Simulation summary

When CrSbO4 (chromium antimonate) (Cmmm) (for T = 300 K) is calculated with r2SCAN+U, the median speed (heat carriers along the best direction) is 3.8 km/s and the median lifetime (heat carriers along the best direction) is 16 ps.
We ran r2SCAN+rVV10 on MnNiTeS (R3m) (for T = 300 K) and found that its median speed (heat carriers along the worst direction) is 1.1 km/s and its median lifetime (heat carriers along the worst direction) is 31 ps.
We ran r2SCAN+rVV10 on MnTe2S6 (C2/m) (for T = 300 K) and found that its median speed (heat carriers along the worst direction) is 1.2 km/s and its median lifetime (heat carriers along the worst direction) is 32 ps.
We ran DFT-r2SCAN on HoAsS (Pnma) (for T = 300 K) and found that its median speed (heat carriers along the best direction) is 1.7 km/s and its median lifetime (heat carriers along the best direction) is 11 ps.
When SrB2S4 (Cccm) (at 600 K) is calculated with DFT-r2SCAN, the median speed (heat carriers along the worst direction) is 2.2 km/s and the median lifetime (heat carriers along the worst direction) is 7.4 ps.
When ZrMnSe4 (C2/m) (for T = 300 K) is calculated with r2SCAN+rVV10, the median speed (heat carriers along the worst direction) is 1.2 km/s and the median lifetime (heat carriers along the worst direction) is 40 ps.
When Al2Sr3N4 (Pnna) (for T = 600 K) is calculated with DFT-r2SCAN, the median speed (heat carriers along the worst direction) is 2.3 km/s and the median lifetime (heat carriers along the worst direction) is 4.4 ps.
We ran r2SCAN+rVV10 on HfBa2Te2S2 (I4/mmm) (for T = 300 K) and found that its median speed (heat carriers along the best direction) is 1.7 km/s and its median lifetime (heat carriers along the best direction) is 10 ps.
We ran DFT-r2SCAN on MoTaN (P4/nmm) (for T = 300 K) and found that its median speed (heat carriers along the best direction) is 2.1 km/s and its median lifetime (heat carriers along the best direction) is 31 ps.
When Mn4NiO8 (C2/m) (for T = 300 K) is calculated with r2SCAN+U, the median speed (heat carriers along the best direction) is 4.1 km/s and the median lifetime (heat carriers along the best direction) is 8.4 ps.
We ran r2SCAN+rVV10 on CrSb2S6 (C2/m) (for T = 600 K) and found that its median speed (heat carriers along the best direction) is 2.2 km/s and its median lifetime (heat carriers along the best direction) is 5.0 ps.
We ran r2SCAN+rVV10 on Ga2SrTe2Se2 (Cccm) (for T = 600 K) and found that its median speed (heat carriers along the best direction) is 1.5 km/s and its median lifetime (heat carriers along the best direction) is 4.6 ps.
We ran DFT-r2SCAN on CuWO4 (P-1) (at 600 K) and found that its median speed (heat carriers along the best direction) is 2.4 km/s and its median lifetime (heat carriers along the best direction) is 5.8 ps.
When PtMnSbO6 (C2/c) (for T = 600 K) is calculated with r2SCAN+U, the median speed (heat carriers along the best direction) is 2.3 km/s and the median lifetime (heat carriers along the best direction) is 6.2 ps.
When GeSi2As3 (C2/m) (for T = 300 K) is calculated with r2SCAN+rVV10, the median speed (heat carriers along the best direction) is 2.2 km/s and the median lifetime (heat carriers along the best direction) is 40 ps.
We ran r2SCAN+U on RhMnTeO6 (P-31c) (for T = 300 K) and found that its median speed (heat carriers along the best direction) is 2.8 km/s and its median lifetime (heat carriers along the best direction) is 9.9 ps.